When a (112̄0)-oriented NiMnSeTe surface (space group P3m1, no. 156) (3.9 Å thick film) is calculated with GGA-PBE (remark: doubtful), the work function is 4.7 eV.
When a (112̄0)-oriented CoPtO₂ surface (space group R3̄m, no. 166) (4.2 Å thick film) is calculated with GGA-PBE, the density of states within about 0.2 eV of the Fermi level is 0.808 states/eV per atom.
When a sheet of Mo₂TeSe₃ is calculated with rSCAN (remark: doubtful), the work function is 4.9 eV.
When a (0001)-oriented 4H-silver surface (space group P6₃/mmc, no. 194) (16.9 Å thick film) is calculated with SCC-DFTB (tight binding), the density of states within about 0.2 eV of the Fermi level is 0.343 states/eV per atom.